We ran HSE06 on Cu2SmKAs2 in P63/mmc (remark: 4f levels left out) and found that its calculated bandgap energy is 0.00 eV.

When MoO2Cl2 in Cmc21 is calculated with HSE06, the calculated bandgap energy is 3.37 eV.